With optB88-vdW on rev-vdW-DF2 geometries, we obtain for an ordered monolayer of the thiol C18H38S (R-SH → RS* + H*, R = octadecyl, H* on a surface anion) on bare tetragonal SrTiO3(001), TiO2-ended (remark: not checked against measurements; a small difference, which magnifies errors; at one density or more, protons moved, so the layer isn't quite the equation's product) a reaction energy per added molecule (on going from 3.30 to 4.95 per nm², negative if favourable) of -3.3 eV. With ωB97M-V/SMD//B3LYP-D4, we obtain for the aqueous oxidation of the Si-H bond of Si(SiH3)(OH)2-H (a cluster model of silicon) by H2O2 with HCl (3 further explicit waters, etchant at 1 mol/L, its parts already together, multistep oxidation) (remark: this method missed its lab check) a Gibbs energy barrier at 25 °C (largest rise from the reactants or any minimum reached first) of 107.6 kJ/mol and a log10 of the Eyring rate per bond in s⁻¹ (25 °C, 1 mol/L of preassociated etchant) of -6.1. Calculations on an O atom (bonded to 3 Ga; 2.94 Å from the defect) at interstitial H (charge -1; as a hydroxyl; nearest metals Zn at 2.2 Å, Zn at 2.4 Å, Ga at 2.5 Å, Ga at 3.0 Å and Ga at 3.0 Å) in amorphous oxide of Ga and Zn in the atomic ratio 1:1 with LAK on r2SCAN geometries (remark: such values missed their lab check; a learned potential made the glass; metals trap two of the electrons; includes a lasting rearrangement of the glass) yield a quadrupole coupling C_Q of ¹⁷O of 5.95 MHz. With DFT-PBEsol, we obtain for layered hexagonal AlN co-doped with 4.17 cat% Li and 4.17 cat% P, held flat (stress-free, Al44Li2P2N48 SQS supercell, one configuration) (remark: not checked against measurements) an energy relative to the wurtzite phase of 184.7 meV per formula unit. With transition-state theory on rev-vdW-DF2//r2SCAN+rVV10, we obtain for the ligand transfer F* + HCOOH → HCOO* + HF, which hands HCOO to a top Si atom (originally bonded to 3 O and 1 F) on am-SiO2 with 4.1 F per nm² of surface (periodic surface cell, 1.45 nm² in area) (remark: r2SCAN+rVV10 missed its lab check on barriers; one patch of a glass that a learned potential made; the products lie above the transition state; the surface is metastable, as it has a lower form) a log10 of the rate of crossing the barrier in s⁻¹ (from the gas at 1 Torr, per free site, 150 °C) of -5.7, a log10 of the rate of crossing the barrier in s⁻¹ (from the gas at 1 Torr, per free site, 250 °C) of -4.5, a log10 of the rate of crossing the barrier in s⁻¹ (from the gas at 1 Torr, per free site, 350 °C) of -3.6, a log10 of the rate constant of crossing the barrier in s⁻¹ (from the adsorbed state, 150 °C) of 0.3, a log10 of the rate constant of crossing the barrier in s⁻¹ (from the adsorbed state, 250 °C) of 2.3 and a log10 of the rate constant of crossing the barrier in s⁻¹ (from the adsorbed state, 350 °C) of 3.8. Calculations on an H atom (neighbours In at 1.87 Å (which has 4 O), In at 1.99 Å (5 O); nearest O at 2.69 and 2.72 Å) at interstitial H (charge -1; as H on metal; nearest metals In at 1.9 Å, In at 2.0 Å, Zn at 2.7 Å, In at 3.2 Å and In at 3.4 Å) in amorphous oxide of In and Zn in the atomic ratio 5:1 with HSE06 on r2SCAN geometries (remark: such values missed their lab check, which had only other elements; a learned potential made the glass; usually not the lowest form at this charge) yield a quadrupole coupling C_Q of ²H of 0.034 MHz and a field-gradient asymmetry η of 0.77. Calculations on a surface Cl atom (bonded to In of the adsorbate; 1.5 Å above the adsorbate-free surface's top heavy atom) beside reacted InMe3 (split into CH3ClIn (with Cl from the slab, on Si) and C2H6 (with no bond to the surface)) on Cl/Si0.5Ge0.5(100)-(2×1) with two Cl per dimer, one on each atom (adsorbed at a surface density of 0.82 × 10¹⁴ per cm²) with r2SCAN+rVV10 (remark: one random arrangement of the alloy; other products may be lower) yield a bond length Cl-In (to the adsorbate) of 2.37 Å. With RPBE//rev-vdW-DF2, we obtain for CF2C(O)CHC(CF3)O(ads) → CF2C(O)CC(CF3)O(ads) + H(ads) on Al/Cu-terminated η2-CuAl(001) in the b < c < a axis setting (remark: not checked against measurements) a reaction energy (each species adsorbed separately) of 0.84 eV. With DFT-PBEsol, we obtain for Ca-doped polar orthorhombic Hf0.5Zr0.5O2 (Pca2₁) with Ca on 6.25% of cation sites and charge-compensating vacancies on 3.12% of O sites ((111) epitaxial film, biaxial strain of +2%, alloy modelled by one Hf15Zr15Ca2O62 SQS, spatially uniform switching by oxygen transit through the metal planes, via Pbcm) (remark: the same calculation in r2SCAN+rVV10 missed its lab check; real films switch at far lower fields) an intrinsic coercive field from the path's steepest slope (forward) of 18.6 MV/cm and an intrinsic coercive field from the path's steepest slope (backward) of 18.0 MV/cm. With ωB97M-V/SMD//B3LYP-D4 with 12 explicit outer waters, we obtain for the dissociation of [Sr(H3SiO4)(H2O)6]⁺ into [Sr(H3SiO4)(OH)(H2O)5] and H⁺ in aqueous solution (ligand, in any protonation state: silicate) (remark: this method missed its lab check; the method's mean absolute error on like measurements is 1.6 log units) a pKa at 25 °C of 12.6 and a standard Gibbs energy of reaction at 25 °C of 71.9 kJ/mol. With transition-state theory on PBEsol, we obtain for a single Mg adatom at an A step (with a square microfacet) of Pd(111) (remark: the same calculation in r2SCAN+rVV10 missed its lab check on barriers; only a scale, as the barrier is under 3 kT) a rate per path of hopping on the terrace (100 °C) of 2.6e+11 s⁻¹, a rate per path of hopping on the terrace (250 °C) of 5.2e+11 s⁻¹ and a rate per path of hopping on the terrace (400 °C) of 7.6e+11 s⁻¹. Calculations on an O atom (neighbours Ga at 1.82 Å (which has 4 O), Ga at 1.84 Å (4 O), Zn at 2.00 Å (4 O)) in amorphous oxide of Ga and Zn in the atomic ratio 5:1 (undefected host, quenched structure no. 7, broadening width 1 eV, energies corrected to reproduce the experimental peak in ZnO) with r2SCAN with half a core hole (remark: such values missed their lab check; a learned potential made the glass) yield an onset of the O K-edge absorption (where the cross-section reaches 0.25 Mb) of 532.94 eV, a centroid of the O K-edge absorption (over 528 to 548 eV) of 539.12 eV, a peak energy of the O K-edge absorption (1st of 2 peaks) of 536.1 eV and a peak energy of the O K-edge absorption (2nd of 2 peaks) of 539.1 eV. With r2SCAN+rVV10//rev-vdW-DF2, we obtain for the reaction CH3CH2OH* → CH3CH2O* + H* on Ru(0001) precovered with 1.9 (MeCp) per nm² (1.59 nm² cell) (remark: the same calculation in rev-vdW-DF2 missed its lab check on clean surfaces' barriers; any barrier to entering the layer is left out) an energy of the transition state relative to the gas-phase reactant of -0.34 eV. Calculations on the band of the O-H stretch of hydrogen-bonded OH bonded to two Hf (the 2nd highest in wavenumber of 3 such; one mode per cell) at the reacting site before the step O-H* + (O)2HfCl2* → (O)3HfCl* + HCl (earlier: HfCl4 binds at O-H and loses Cl as HCl, then the grafted group loses Cl as HCl to another O-H; one surface proton had also moved) on hydroxylated monoclinic HfO2(001), with 7.6 bridging OH per nm² (1.1 nm² cell) with DFT-PBEsol yield a mean length of the stretching bonds of 1.009 Å. Calculations on a regular Si-Si bond with added H and NH2 near the interface of nitrided SiO2 on Si(001) (1.2 Å deep in Si, measured from interface 1) with HISS (remark: one site in one model; a metastable level in HSE06; a lower structure may be missing; the same calculation in HSE06 missed its lab check) yield a transition level above valence band of Si (+2/+1) of 0.36 eV. Calculations on a Si dangling bond (two C, one N back bonds) with the Si exchanged for As, near the nitrided SiO2–4H-SiC(11-20) interface (0.7 Å into the 4H-SiC from interface 2) with DFT-HSE06 (remark: one site in one model; one charge is only metastable; this method missed its lab check) yield a transition level above valence band of 4H-SiC (+1/0) of -0.04 eV, a transition level above valence band of 4H-SiC (0/-1) of 4.03 eV, a transition level above valence band of 4H-SiC (0/-2) of 3.91 eV and a transition level above valence band of 4H-SiC (-1/-2) of 3.80 eV.